Within r2SCAN, cubic Na₂NiH₆ (space group Fm3̄m, #225) is found to have a static ε_r of 6.8.

Within r2SCAN+U and HSE06, monoclinic MnAsO₄ (space group P2₁/c, #14) is found to have a static ε_r of 9.6.

Within r2SCAN, orthorhombic Bi₂GeO₅ (space group Cmc2₁, #36) is found to have a static ε_r of 32.6.

hexagonal BaCuP (space group P6̄m2, #187) was studied in r2SCAN, where its static ε_r equals 19.1.

K5ThF9 (space group Cmc21) was studied in r2SCAN, where its static ε_r equals 8.0.

Within r2SCAN and HSE06, orthorhombic Cu₂MgF₆ (space group Pnnm, #58) is found to have a static ε_r of 5.7.

Within r2SCAN, triclinic KLi₃PbO₄ (space group P1̄, #2) is found to have a static ε_r of 9.7.

tetragonal SrS₂ (space group I4/mcm, #140) was studied in r2SCAN, where its static ε_r equals 9.4.